At the rev-vdW-DF2 level, Sn_3 cluster on α-cristobalite SiO₂(101) functionalized with F at 4.9 per nm² (lowest form found, unreacted with the surface) (remark: the same calculation in r2SCAN+rVV10 missed its lab check; the program warned about an electronic state) shows an average binding energy per atom of the supported cluster, free-atom reference (positive = bound) of 1.99 eV. At the HSE06+D3(BJ)//r2SCAN+rVV10 level, a 4-atom Rh cluster on a free monolayer of MoS2, with one top S in 16 missing (lowest form found, unreacted with the surface) (remark: the same calculation in r2SCAN+rVV10 missed its lab check; rests on an intact structure that is metastable against reacting with the surface) shows an average binding energy per atom of the supported cluster, free-atom reference (positive = bound) of 3.75 eV. According to rev-vdW-DF2, a 4-atom Ni cluster on Si(111), with one CH3 on each top Si atom (lowest form found, unreacted with the surface) (remark: the same calculation in r2SCAN+rVV10 missed its lab check; may include a change of the surface itself; an atom lies within the surface; the program warned about an electronic state; the flat form isn't level) has an average binding energy per atom of the supported cluster, free-atom reference (positive = bound) of 4.01 eV.